Relaxed structures from a DFT study of the In vacancy at the In core of the 90° Shockley partial in InP (F-43m)

They can include metastable forms and reference structures, such as a clean host or a free molecule. Learned potentials proposed many of the starting structures, and made any amorphous part.

The defect in the dipole's cell (In287P288, charge -3), relaxed in r2SCAN:
575
Lattice="20.4103 -20.5032 0.021 22.9027 20.5032 -0.0398 0 0 16.707" pbc="T T T"
In 23.651 -16.656 0.02
P 23.524 -14.095 0.012
In 18.704 -13.242 0.01
In 25.908 -13.189 0.008
P 11.414 -10.672 0.021
P 18.679 -10.679 0.009
P 25.877 -10.639 0.006
In 21.095 -9.821 0.011
In 28.281 -9.793 0.005
P 21.142 -7.261 0.01
P 28.308 -7.241 0.016
In 16.328 -6.394 0.002
In 23.554 -6.388 0.015
In 30.714 -6.408 0.037
In 9.016 -6.288 0.025
P 16.457 -3.841 0
P 23.702 -3.829 0.016
P 30.785 -3.847 0.032
P 8.987 -3.709 0.033
In 4.014 -2.968 0.018
In 18.901 -2.996 0.008
In 26.12 -2.951 0.031
P 19.255 -0.453 0.013
In 1.177 0.433 0.006
In 21.683 0.431 0.02
In 14.034 0.531 0.045
P 8.001 3.032 0.001
P 14.753 3.014 -0.001
P 22.017 2.982 0.007
In 17.185 3.797 0.006
In 24.447 3.86 0.018
P 17.361 6.362 0.006
P 24.579 6.423 0.007
P 31.87 6.366 0.017
In 19.757 7.236 0.003
In 34.298 7.245 -0.016
In 12.655 7.268 -0.006
In 27.007 7.274 0.016
P 12.647 9.81 0
P 19.819 9.799 0
P 27.062 9.845 -0.001
In 15.052 10.604 0.015
In 22.215 10.681 -0.007
In 29.487 10.718 0.007
P 15.031 13.142 0.041
P 22.194 13.244 -0.021
P 29.494 13.294 -0.011
In 17.406 14.017 -0.028
In 24.601 14.11 -0.02
P 3.613 -0.429 0.087
In 31.855 3.783 0.073
In 10.38 3.929 0.059
In 33.206 -3.109 0.222
In 8.694 0.539 0.164
P 33.998 -0.642 0.719
P 36.034 -0.658 1.663
In 12.671 -6.307 2.05
P 12.729 -3.748 1.998
In 36.549 -3.165 2.045
P 15.52 -0.392 1.994
In 17.978 0.416 2.036
In 40.881 0.442 2.027
P 20.862 16.642 2.041
In 23.251 17.513 2.042
P 22.885 20.061 2.038
P 17.637 -17.512 2.08
In 20.049 -16.652 2.094
P 19.921 -14.096 2.096
P 27.093 -14.043 2.079
In 15.032 -13.272 2.095
In 22.33 -13.238 2.099
P 15.04 -10.694 2.095
P 22.296 -10.679 2.096
P 29.443 -10.653 2.092
In 31.851 -9.867 2.103
In 10.208 -9.767 2.115
In 17.465 -9.824 2.099
In 24.696 -9.802 2.101
P 17.518 -7.258 2.101
P 31.835 -7.332 2.12
P 10.232 -7.181 2.114
P 24.737 -7.247 2.099
In 19.946 -6.403 2.1
In 27.139 -6.377 2.107
P 5.29 -3.787 2.111
P 20.093 -3.844 2.102
P 27.274 -3.825 2.112
In 22.523 -2.967 2.101
In 15.201 -2.932 2.052
P 22.91 -0.423 2.081
P 30.116 -0.443 2.093
In 4.936 0.447 2.112
In 25.387 0.435 2.064
P 11.341 2.781 2.07
P 4.428 2.98 2.079
P 18.398 2.956 2.075
P 25.682 2.991 2.083
In 35.538 3.724 2.051
In 20.809 3.833 2.082
In 28.155 3.802 2.11
In 6.793 3.909 2.062
In 13.584 3.868 2.116
P 35.512 6.322 2.057
P 13.801 6.422 2.094
P 20.962 6.394 2.087
P 28.227 6.383 2.089
In 16.197 7.226 2.1
In 30.665 7.227 2.125
In 9.076 7.308 2.05
In 23.369 7.272 2.091
P 16.234 9.779 2.11
P 23.429 9.837 2.082
P 30.7 9.816 2.091
In 18.62 10.647 2.088
In 25.844 10.706 2.083
P 18.592 13.203 2.078
P 25.836 13.272 2.069
In 20.976 14.084 2.066
In 28.259 14.151 2.079
In 34.246 -6.595 2.173
In 29.692 -2.979 2.156
In 7.73 -2.875 2.158
P 7.433 -0.323 2.241
P 33.041 2.929 2.186
P 34.232 -4.084 2.288
In 32.55 0.421 2.505
P 12.09 -0.333 3.724
In 37.061 0.394 3.949
P 39.583 -0.437 4.032
In 10.297 3.946 4.043
P 3.622 -0.427 4.146
P 19.182 -0.422 4.146
In 1.198 0.433 4.136
In 21.646 0.428 4.141
P 14.86 2.945 4.134
P 36.835 2.948 4.123
In 39.275 3.813 4.119
P 10.239 6.497 4.145
P 24.471 16.659 4.135
In 19.649 17.528 4.113
P 21.249 -17.521 4.179
In 23.652 -16.661 4.188
P 16.275 -14.123 4.176
P 23.519 -14.103 4.186
In 18.694 -13.257 4.181
In 25.913 -13.232 4.183
P 11.417 -10.691 4.192
P 18.68 -10.694 4.18
P 25.864 -10.677 4.187
In 13.832 -9.784 4.177
In 21.094 -9.829 4.183
In 28.259 -9.825 4.185
P 21.148 -7.271 4.18
P 28.263 -7.285 4.197
P 13.861 -7.205 4.163
In 30.663 -6.472 4.21
In 16.3 -6.357 4.177
In 23.556 -6.388 4.186
In 9.037 -6.231 4.207
P 30.716 -3.96 4.244
P 37.718 -3.906 4.174
P 16.4 -3.791 4.173
P 23.704 -3.835 4.182
P 9.091 -3.638 4.23
In 3.978 -2.976 4.18
In 18.861 -2.97 4.171
In 26.121 -2.956 4.205
In 11.663 -2.771 4.156
P 26.507 -0.42 4.177
In 14.444 0.376 4.195
P 29.349 2.945 4.214
P 22.023 2.977 4.156
P 7.884 3.128 4.177
In 17.235 3.811 4.172
In 24.459 3.842 4.167
P 31.872 6.333 4.227
P 17.382 6.373 4.184
P 24.587 6.411 4.167
In 19.773 7.239 4.178
In 34.298 7.221 4.156
In 12.633 7.296 4.168
In 27.015 7.269 4.171
P 12.637 9.837 4.179
P 19.821 9.799 4.172
P 27.07 9.843 4.164
In 15.049 10.61 4.207
In 22.216 10.677 4.169
In 29.496 10.724 4.173
P 15.031 13.145 4.248
P 22.186 13.238 4.154
P 29.516 13.306 4.162
In 17.394 14.044 4.168
In 24.59 14.101 4.152
In 33.097 -3.079 4.339
In 28.995 0.366 4.284
In 31.842 3.734 4.311
In 8.406 0.618 4.46
P 32.611 -0.677 4.713
In 10.889 0.576 5.71
In 40.839 0.42 6.13
P 17.522 -7.261 6.249
P 20.083 -3.848 6.244
P 36.257 -0.497 6.161
P 22.846 -0.428 6.222
In 25.279 0.444 6.233
P 18.446 2.964 6.25
P 11.396 3.06 6.179
In 13.781 3.861 6.229
P 13.817 6.422 6.242
P 35.545 6.375 6.246
In 9.058 7.3 6.235
P 18.6 13.201 6.249
P 25.806 13.239 6.24
In 20.978 14.099 6.238
In 28.222 14.1 6.239
P 20.855 16.659 6.209
In 23.244 17.527 6.218
P 22.892 20.08 6.182
P 17.605 -17.528 6.251
In 20.024 -16.67 6.262
P 19.908 -14.11 6.271
P 27.075 -14.05 6.294
In 15.06 -13.25 6.265
In 22.317 -13.249 6.273
P 15.05 -10.681 6.258
P 22.285 -10.688 6.274
P 29.446 -10.655 6.275
In 10.209 -9.785 6.28
In 17.473 -9.822 6.263
In 24.683 -9.807 6.271
In 31.85 -9.848 6.289
P 24.721 -7.253 6.279
P 31.845 -7.312 6.3
P 10.23 -7.2 6.285
In 19.945 -6.404 6.259
In 27.123 -6.382 6.283
In 12.67 -6.319 6.275
P 5.212 -3.851 6.267
P 27.245 -3.84 6.3
P 12.739 -3.749 6.293
In 22.507 -2.974 6.256
In 36.528 -3.045 6.261
In 7.625 -2.93 6.27
In 15.222 -2.918 6.302
In 29.625 -2.883 6.289
P 6.991 -0.448 6.348
In 4.639 0.425 6.314
In 18.033 0.42 6.283
P 4.384 2.983 6.273
P 25.653 2.995 6.261
In 20.851 3.828 6.252
In 28.116 3.838 6.277
In 35.601 3.803 6.263
In 6.757 3.901 6.273
P 20.98 6.392 6.26
P 28.209 6.409 6.268
In 16.211 7.241 6.272
In 30.649 7.24 6.294
In 23.385 7.258 6.257
P 16.241 9.791 6.294
P 23.426 9.822 6.253
P 30.693 9.821 6.265
In 18.63 10.649 6.26
In 25.838 10.678 6.251
In 34.24 -6.508 6.351
P 34.21 -3.979 6.435
P 15.582 -0.378 6.361
P 30.18 -0.432 6.36
P 33.191 2.888 6.403
In 33.865 0.373 6.592
P 10.553 -0.46 8.058
In 28.778 0.395 8.242
In 37.421 0.409 8.193
P 13.894 -7.265 8.332
In 16.328 -6.411 8.347
P 16.474 -3.859 8.336
P 37.724 -3.932 8.336
In 18.912 -2.994 8.347
In 11.28 -2.919 8.275
P 19.31 -0.458 8.312
P 39.816 -0.448 8.3
In 21.713 0.434 8.325
P 36.881 2.934 8.335
P 7.925 2.981 8.339
P 22.038 2.983 8.348
P 14.983 3.111 8.333
In 39.295 3.84 8.319
In 10.283 3.907 8.275
In 17.356 3.894 8.346
P 10.241 6.458 8.315
In 34.276 7.215 8.334
In 12.643 7.261 8.326
P 12.642 9.804 8.341
P 27.044 9.825 8.348
In 22.235 10.693 8.341
P 29.443 13.238 8.337
P 22.191 13.251 8.328
In 17.4 14.027 8.338
In 24.595 14.106 8.328
P 24.473 16.663 8.31
In 19.665 17.496 8.316
P 21.22 -17.524 8.359
In 23.616 -16.656 8.371
P 16.282 -14.104 8.36
P 23.51 -14.096 8.368
In 18.702 -13.248 8.363
In 25.891 -13.188 8.363
P 11.405 -10.698 8.373
P 18.673 -10.686 8.357
P 25.871 -10.639 8.364
In 13.834 -9.832 8.353
In 21.087 -9.827 8.361
In 28.274 -9.787 8.356
P 21.124 -7.268 8.358
P 28.303 -7.239 8.368
In 8.955 -6.376 8.373
In 23.532 -6.394 8.361
In 30.706 -6.396 8.378
P 8.859 -3.824 8.378
P 23.65 -3.84 8.362
P 30.773 -3.848 8.374
In 3.983 -2.978 8.362
In 26.055 -2.955 8.356
P 3.555 -0.441 8.444
P 26.328 -0.414 8.383
In 1.134 0.425 8.361
In 8.18 0.403 8.416
P 29.288 2.953 8.379
In 31.788 3.703 8.432
In 24.463 3.85 8.354
P 31.854 6.31 8.377
P 17.431 6.439 8.357
P 24.581 6.413 8.353
In 19.82 7.278 8.35
In 27.004 7.261 8.359
P 19.841 9.83 8.351
In 15.039 10.632 8.379
In 29.468 10.674 8.356
P 15.015 13.177 8.423
In 14.51 0.596 8.502
In 33.176 -3.069 8.582
P 33.918 -0.595 9.145
In 12.037 0.614 9.784
P 35.981 -0.632 10.05
P 12.758 -3.751 10.29
P 17.643 -17.512 10.439
P 27.078 -14.058 10.434
In 15.018 -13.293 10.448
P 15.033 -10.714 10.448
P 22.287 -10.682 10.45
P 29.442 -10.657 10.438
In 31.856 -9.882 10.444
In 17.458 -9.841 10.449
P 24.717 -7.252 10.449
P 31.845 -7.348 10.448
In 27.119 -6.392 10.449
In 12.677 -6.324 10.384
P 27.211 -3.84 10.443
In 36.513 -3.135 10.421
In 15.272 -2.944 10.403
P 15.88 -0.454 10.416
P 29.918 -0.456 10.385
In 18.245 0.413 10.44
In 40.927 0.446 10.406
P 4.392 2.974 10.433
P 11.405 3.049 10.371
P 18.48 2.971 10.437
In 35.514 3.698 10.41
In 20.872 3.843 10.447
In 6.756 3.895 10.398
In 13.768 3.941 10.395
P 35.491 6.301 10.414
P 20.992 6.404 10.441
P 13.827 6.479 10.435
In 9.055 7.306 10.389
In 16.233 7.258 10.443
In 23.392 7.276 10.443
P 23.434 9.838 10.433
P 30.697 9.806 10.445
In 18.637 10.658 10.442
In 25.844 10.7 10.435
P 18.603 13.21 10.433
P 25.82 13.262 10.421
In 20.987 14.086 10.423
In 28.239 14.128 10.428
P 20.875 16.642 10.402
In 23.262 17.514 10.406
P 22.925 20.065 10.439
In 20.053 -16.652 10.458
P 19.919 -14.097 10.453
In 22.325 -13.24 10.459
In 10.208 -9.781 10.466
In 24.685 -9.806 10.454
P 17.511 -7.275 10.451
P 10.233 -7.194 10.459
In 19.934 -6.411 10.451
P 20.072 -3.852 10.456
P 5.242 -3.815 10.462
In 22.491 -2.97 10.454
In 29.615 -3.002 10.45
In 7.667 -2.916 10.502
P 22.785 -0.419 10.475
In 4.816 0.43 10.509
In 25.202 0.468 10.462
P 25.642 3.006 10.464
In 28.112 3.84 10.464
P 28.208 6.41 10.46
In 30.658 7.217 10.469
P 16.247 9.803 10.46
In 34.228 -6.528 10.554
P 32.998 2.861 10.571
P 34.165 -3.993 10.71
P 7.263 -0.379 10.652
In 32.277 0.381 10.887
P 12.336 -0.448 12.119
In 37.114 0.421 12.273
In 11.66 -2.9 12.445
P 39.608 -0.436 12.393
P 21.259 -17.522 12.545
P 16.277 -14.115 12.531
P 23.518 -14.108 12.547
In 18.697 -13.254 12.537
In 25.91 -13.243 12.543
P 11.412 -10.692 12.55
P 18.676 -10.693 12.536
P 25.855 -10.69 12.539
In 28.251 -9.85 12.535
In 13.831 -9.792 12.525
In 21.09 -9.83 12.538
P 21.137 -7.271 12.536
P 28.245 -7.312 12.539
P 13.864 -7.213 12.505
In 30.662 -6.576 12.544
In 16.308 -6.383 12.535
In 23.543 -6.392 12.537
In 9.042 -6.237 12.549
P 30.623 -4.057 12.525
P 37.726 -3.905 12.517
P 16.425 -3.821 12.534
P 23.672 -3.837 12.539
In 18.88 -2.977 12.543
In 26.082 -2.969 12.535
P 26.383 -0.419 12.54
In 1.237 0.435 12.549
In 14.706 0.384 12.492
In 28.794 0.417 12.463
P 14.887 2.965 12.473
P 36.851 2.964 12.472
P 7.871 3.087 12.504
In 17.273 3.816 12.512
In 39.292 3.827 12.473
In 24.446 3.868 12.549
In 10.242 3.963 12.464
P 17.396 6.376 12.527
P 24.583 6.432 12.541
P 10.242 6.505 12.476
In 19.789 7.241 12.526
In 34.291 7.221 12.51
In 12.642 7.301 12.521
In 27.008 7.294 12.54
P 12.637 9.839 12.531
P 19.832 9.799 12.524
P 27.069 9.864 12.527
In 22.226 10.678 12.523
In 29.498 10.733 12.522
P 22.199 13.238 12.51
P 29.519 13.317 12.511
In 17.404 14.043 12.522
In 24.601 14.104 12.512
P 24.487 16.661 12.498
In 19.66 17.526 12.468
In 23.663 -16.665 12.562
P 9.084 -3.633 12.561
In 3.992 -2.974 12.554
P 3.665 -0.423 12.619
P 19.243 -0.435 12.62
In 21.666 0.44 12.596
P 22.021 2.989 12.556
P 29.315 2.951 12.567
P 31.859 6.338 12.585
In 15.051 10.611 12.554
P 15.038 13.149 12.59
In 31.822 3.748 12.66
In 32.92 -3.121 12.79
In 8.442 0.581 12.761
P 32.231 -0.632 13.413
In 10.965 0.587 13.959
P 30.192 -0.613 14.353
P 36.179 -0.502 14.413
In 40.86 0.431 14.487
P 11.361 3.079 14.539
In 13.738 3.874 14.547
P 17.619 -17.52 14.605
In 20.039 -16.665 14.624
P 19.911 -14.105 14.628
P 27.094 -14.057 14.643
In 15.068 -13.235 14.621
In 22.32 -13.249 14.632
P 15.053 -10.669 14.614
P 22.282 -10.689 14.628
P 29.449 -10.661 14.625
In 10.212 -9.767 14.637
In 17.477 -9.819 14.623
In 24.681 -9.815 14.624
P 17.527 -7.26 14.616
P 24.711 -7.262 14.628
P 10.238 -7.179 14.636
In 19.951 -6.404 14.625
In 27.116 -6.423 14.633
In 12.682 -6.322 14.617
P 27.193 -3.872 14.636
P 5.272 -3.811 14.63
P 12.756 -3.753 14.615
P 20.094 -3.85 14.623
In 29.596 -3.105 14.612
In 36.521 -3.051 14.584
In 22.519 -2.973 14.637
In 15.233 -2.941 14.636
P 4.434 2.981 14.635
P 18.392 2.96 14.633
P 25.647 3.01 14.637
In 20.809 3.832 14.636
In 35.633 3.83 14.607
In 6.809 3.894 14.636
In 28.099 3.853 14.629
P 13.813 6.429 14.595
P 20.963 6.394 14.626
P 28.21 6.421 14.629
P 35.552 6.395 14.598
In 16.212 7.227 14.615
In 9.075 7.294 14.592
In 23.371 7.27 14.627
In 30.646 7.268 14.647
P 16.247 9.774 14.633
P 23.43 9.834 14.616
P 30.694 9.846 14.62
In 18.634 10.639 14.611
In 25.845 10.7 14.616
P 18.611 13.191 14.597
P 25.832 13.263 14.602
In 20.988 14.093 14.592
In 28.254 14.133 14.601
P 20.871 16.654 14.557
In 23.26 17.526 14.579
P 22.9 20.077 14.559
In 31.857 -9.863 14.651
P 31.846 -7.324 14.659
In 34.245 -6.534 14.691
In 7.692 -2.878 14.656
P 22.881 -0.428 14.656
In 4.832 0.435 14.741
In 17.989 0.418 14.692
In 25.303 0.461 14.659
P 33.213 2.93 14.743
P 34.207 -3.994 14.769
P 15.51 -0.392 14.763
P 7.261 -0.365 14.86
In 33.877 0.442 15.047
P 11.364 -0.222 16.394
In 37.388 0.396 16.471
In 11.438 -2.783 16.647
P 39.782 -0.454 16.614
In 19.67 17.493 16.65
P 21.248 -17.517 16.714
P 16.285 -14.099 16.712
In 13.842 -9.807 16.709
P 13.892 -7.241 16.694
P 37.733 -3.94 16.65
P 26.613 -0.418 16.658
In 29.122 0.422 16.653
P 36.886 2.929 16.673
P 29.371 2.978 16.684
In 39.298 3.842 16.667
P 10.26 6.476 16.672
P 24.497 16.669 16.668
